Q: What does transition-state theory on optB88-vdW//r2SCAN+rVV10 (no better than guessing on published processes) give for the initial uptake of Mo(CO)6 after the inhibitor (dimethylamino)trimethylsilane (100 Pa; a layer with a one-molecule gap in each cell wherever it stays) on adsorbate-free Mo(110) against non-crystalline Si3N4 with 4.3 NH2 and 4.3 NH per square nanometre (precursor pressure at the surface 10 Pa) (remark: r2SCAN+rVV10 missed its lab check on sticking probabilities; first steps on ideal surfaces, not a film's selectivity; one patch of a glass that a learned potential made; the slab has a lower form; this approach missed its lab check on selectivity; uptake on Mo(110) may be too high)?
A: The log10 of the uptake rate on Mo(110) over that on Si3N4 (150 °C) is 10.4, the log10 of the uptake rate on Mo(110) over that on Si3N4 (250 °C) is 9.2 and the log10 of the uptake rate on Mo(110) over that on Si3N4 (350 °C) is 8.4.